Calculations on Mn on the Sn site in tetragonal rutile SnO2 (charge 0, spin 3/2, about D2h symmetry, nucleus: Sn with 6 O at 2.05 to 2.08 Å, 3.15 Å from the atom with the most spin, mean of 2 alike) with DFT-HSE06 yield a local spin population from Voronoi analysis of 0.006 electrons, an atomic s spin population ρ_s (PAW sphere) of 0.006 electrons and an integrated p spin density inside the atomic PAW sphere of 0.004 electrons. Calculations on NO on EtCp-precovered Rh(111) (1.9 EtCp/nm²) (1.57 nm² cell) with rev-vdW-DF2 yield a smallest bond length between N of the adsorbate and Rh of the surface of 2.02 Å and a nitrogen–oxygen bond length in the adsorbate of 1.23 Å. With one-shot HSE06 on r2SCAN+rVV10 orbitals and geometries, we obtain for a freestanding (101)-oriented tetragonal HfO2 (P42/nmc) thin film with a thickness of 5 cation layers (indexed on a 3.6 × 3.6 × 5.2 Å cell, with 3 H2O taken up on each face per 45 Å² cell) (remark: the same calculation in r2SCAN+rVV10 missed its lab check; the bare film is only metastable; it may have no barrier to the lower form; only metastable) a total-energy change on adsorption per H2O added to the pristine slab (negative if stabilizing) of -1.142 eV. Calculations on the etch step (*O)3Si(OH) + HF(g) + H2O(g) → (*O)3SiF + H2O(g) + H2O(g) (HF replacing OH, with H2O as the proton's relay) on hydroxylated (101) surface of α-cristobalite SiO2 with 4.9 single silanol groups nm⁻² (1.63 nm² cell) with transition-state theory on ωB97M-V//r2SCAN+rVV10 with a CCSD(T) cluster correction (remark: r2SCAN+rVV10 missed its lab check on barriers; a lower path may exist) yield a log10 of the rate coefficient in s⁻¹ for crossing the activation barrier from the adsorbed state, 25 °C of -5.4, a log10 of the rate coefficient in s⁻¹ for crossing the activation barrier from the adsorbed state, 250 °C of 3.1 and a log10 of the rate coefficient in s⁻¹ for crossing the activation barrier from the adsorbed state, 600 °C of 7.7. With r2SCAN ΔSCF on r2SCAN+rVV10 geometries, we obtain for a Ti atom (in I3Ti; bonded to 3 I, and to 3 N of the surface) of the adsorbed product of the step N-H* + TiI4 → N-TiI3* + HI on fully NH-covered TiN(111), with NH on the N sites that continue the bulk lattice (coverage 1.08 per nm²) (remark: its lab check passed, but had no case like this; an idealized termination; the product may have lower forms; less sure for a transition metal in a compound) a Ti 2p3/2 chemical shift referenced to the substrate's own Ti 2p3/2 line of 0.75 eV, an initial-state Ti 2p3/2 chemical shift referenced to the substrate signal of 0.72 eV and a final-state (screening) contribution to the Ti 2p3/2 binding energy shift from the substrate line of 0.03 eV. With DFT-r2SCAN, we obtain for α-Ga2O3 (R-3c) doped with Mo on 1.56% of the Ga sites (6.5×10²⁰ cm⁻³) (periodic array of neutral dopants, at the undoped r2SCAN lattice, no spin-orbit coupling) (remark: not checked against measurements) a change in VBM energy due to doping, with the host atom cores as reference of -0.016 eV, a spectral weight retained by the valence band edge of 98 %, a molybdenum character of the valence band edge of 0.1 %, an exchange splitting of the valence band maximum (minority minus majority spin) of 0.005 eV, a host-core-aligned shift of the conduction band minimum (CBM) with doping of 0.050 eV and a Bloch spectral weight of the CB edge of 98 %. Calculations on a Zn atom (bonded to 5 O at 1.98 to 2.14 Å) in indium zinc oxide (amorphous, 1 In per 2 Zn) (defect-free, quenched sample 6) with r2SCAN with semicore states (remark: such values missed their lab check; a learned potential made the glass) yield a zinc-67 quadrupolar coupling C_Q of 12.2 MHz. Calculations on diffusion of the W vacancy along the (211) twin boundary in C11b WSi2 with DFT-r2SCAN (remark: not checked against measurements; may depend on the cell's width) yield a segregation energy relative to the same defect in bulk WSi2 (negative = favourable) of -0.48 eV. With TASK, we obtain for interstitial O near the interface of Al2SiO5 on GaN(0001) (5.4 Å into the GaN from interface 2, the N face, (000-1), of GaN against Al2SiO5, bonded to 4 Ga at charge +2, bonded to 3 Ga at charge -2) (remark: one site in one model; a metastable level in HSE06; the same calculation in HSE06 missed its lab check) a 0/-1 trap level above the GaN valence band edge of 2.90 eV and a -1/-2 trap level above the GaN valence band edge of 1.68 eV. With PBEsol on HSE06 geometries, we obtain for the O-S pair (O_C–S_C) in C (Fd-3m) (charge +1, spin 1/2, about Cs symmetry, nucleus: C with 4 C at 1.48 to 1.55 Å, 1.48 Å from the atom with the most spin, mean of 2 alike) an isotropic HFCC for ¹³C of -20.4 MHz, a dipolar ¹³C hyperfine coupling constant T (A∥ = a_iso + 2T) of 1.43 MHz and a local spin population from Voronoi analysis of 0.008 electrons. Calculations on an O atom (bonded to 3 Ga; 2.71 Å from the defect) at interstitial H (charge +1; as a hydroxyl; nearest metals Ga at 2.3 Å, Ga at 2.5 Å, Ga at 2.6 Å, Ga at 3.0 Å and Ga at 3.2 Å) in indium gallium oxide (amorphous, 1 In per 5 Ga) with DFT-r2SCAN (remark: such values missed their lab check; a learned potential made the glass) yield a NQCC C_Q for ¹⁷O of 5.88 MHz and a quadrupolar asymmetry parameter η_Q of 0.28. With DFT-r2SCAN, we obtain for an O atom (bonded to 3 In and 1 Zn; 3.06 Å from the defect) at an O vacancy (charge 0; the missing O was bonded to 2 In and 2 Zn; nearest metals Zn at 1.8 Å, In at 1.9 Å, Zn at 2.1 Å, In at 2.4 Å and Ga at 3.4 Å) in a-In–Ga–Zn–O with cation ratio In:Ga:Zn = 4:2:3 (remark: not checked against measurements; a learned potential made the glass; with the core hole its sign may differ) an O 1s BE shift (initial state only) vs. mean O BE of the defect-free film of -0.18 eV and an initial-state chemical shift of the O 1s XPS binding energy from the same atom's defect-free value of 0.36 eV.